Simulation summary

- a-HfO2/1L-WSe2 heterostructure, Se vacancy with added 2 H (charge 0; 2.0 Å into the monolayer WSe2 from the interface; nearest its centre are H at 0.9 Å, H at 1.0 Å and W at 2.3 Å) in a stack: PBEsol on HSE06+D3(BJ) geometries (remark: atoms' shifts narrowly missed their lab check; one small model of the interface) change in initial-state Se 3d binding energy caused by the defect at one atom 4.4 Å from its centre 0.16 eV, defect-induced chemical shift of the selenium 3d binding energy (initial state, one atom, lower-valued of 2 environments at 4.5 Å from the defect centre) -0.04 eV, change in Se 3d binding energy on introducing the defect (initial-state model, single atom, higher in value of 2 kinds of site 4.5 Å from the defect centre) 0.16 eV